At the r2SCAN+rVV10 level, C9H13NO3S2 (Pmn21) shows an average electron effective mass of 2.60 mₑ.
According to r2SCAN, tetragonal CuP2Si (I-42d, tetragonal) has a density of states at the Fermi energy of 0.59 per eV per atom.
At the r2SCAN level, trigonal CuRh3Ti2 (P-3m1, trigonal) shows a stiffness coefficient c11 of 329 GPa, a stiffness coefficient c12 of 173 GPa, a stiffness coefficient c13 of 146 GPa, a stiffness coefficient c33 of 336 GPa, a stiffness coefficient c44 of 60.8 GPa and a stiffness coefficient c14 of 26.8 GPa.
At the r2SCAN level, monoclinic CuF5Sn (C2/c, monoclinic) shows an EFG V_zz (Cu) of -1.84 ×10²¹ V/m², an EFG asymmetry parameter η at the Cu site of 0.66, a modulus of the copper nuclear quadrupole coupling e²Qq/h of 9.79 MHz, a position of the highest-frequency peak in the copper NQR spectrum of 5.24 MHz, an EFG V_zz (Sn) of 15.1 ×10²¹ V/m² and an EFG asymmetry parameter η at the Sn site of 0.52.
At the r2SCAN level, trigonal BaF6IrNa (P312, trigonal) shows a Ba 5p electron count per atom (filled states) of 5.9, a mean energy of the filled barium 5p states measured from the valence band edge of -11.89 eV, an Ir 5d electron count per atom (filled states) of 7.0, a mean energy of the filled iridium 5d states measured from the valence band edge of -1.73 eV, a F 2p electron count per atom (filled states) of 5.7 and a mean energy of the filled fluorine 2p states measured from the valence band edge of -4.92 eV.
According to r2SCAN, tetragonal HfPd8 (I4/mmm, tetragonal) has a plasma energy of 5.06 eV, an rms electron group velocity at E_F of 4.31 ×10⁵ m/s, a ρ_0 × λ of 10.3 ×10⁻¹⁶ Ω m², a minimum unscreened plasma frequency of 4.91 eV, a highest plasma frequency ω_p in any direction of 5.13 eV and a ρ_0λ along the best axis of 9.80 ×10⁻¹⁶ Ω m².
At the r2SCAN level, monoclinic BaPt2Sn2 (C2/m, monoclinic) shows a Ba 5p electron count per atom (filled states) of 6.0, a mean energy of the filled barium 5p states measured from the Fermi level of -13.73 eV, a Pt 5d electron count per atom (filled states) of 9.2, a mean energy of the filled platinum 5d states measured from the Fermi level of -3.25 eV, a Sn 5s electron count per atom (filled states) of 1.6 and a mean energy of the filled tin 5s states measured from the Fermi level of -7.50 eV.
According to r2SCAN, orthorhombic GaMn5Ru6 (Cmmm, orthorhombic) (remark: metallic, and in good metals electrons carry most of the heat) has a ratio of bulk to shear moduli (K/G) of 1.82, a longitudinal elastic wave velocity (v_l) of 6.04 km s⁻¹, a transverse wave speed c_T of 3.40 km s⁻¹, an average sound velocity of 3.79 km s⁻¹, a Debye temp. of 475 K and a theoretical minimum κ_L of 1.3 W m⁻¹ K⁻¹.
At the r2SCAN+rVV10 level, cubic Cl6KRe (F-43m, cubic) shows a DOS at E_F with SOC of 0.54 per eV per atom.
According to r2SCAN, ScMg2Zr4 (Cmmm) has an average volume per atom of 23.8 A^3/atom.
According to r2SCAN+rVV10, tetragonal AcIO (P4/nmm, tetragonal) has an electron eff. mass (ab plane) of 0.43 mₑ and a m_e*[001] of 1.3 mₑ.
At the r2SCAN+rVV10 level, triclinic C16H32O4 (P-1, triclinic) shows a DOS effective mass m_d* of the conduction band of 23 mₑ, an effective conduction band density of states (300 K) of 2.7e+21 per cm³, an energy of the next conduction band above the lowest one of 1.23 eV, an effective mass (holes) of 15 mₑ, a m*_DOS,h of 13 mₑ and a hole effective density of states (Nv) at room temperature of 1.1e+21 per cm³.
At the HSE06 level, monoclinic C13H12O4 (P2_1, monoclinic) shows a theoretical VBM–CBM gap of 3.78 eV.
According to r2SCAN, monoclinic AsSc4SnTe2 (P2/m, monoclinic) has a formation energy from the elements of -1.25 eV per atom.
According to r2SCAN, hexagonal Bi3CZr5 (P6_3/mcm, hexagonal) has a formation energy from the elements of -0.58 eV per atom.
At the r2SCAN shifted to the HSE06 gap level, La2AgSbS5 (Cmc21) shows a theoretical absorption onset relative to the band gap of 0.19 eV, a threshold energy for direct absorption of 10 per micrometer of 1.61 eV, a coefficient of direct absorption for 589 nm light of 10 per μm and a maximum theoretical PV efficiency for a 0.5-micrometer-thick absorber (direct absorption only) of 23.7 %.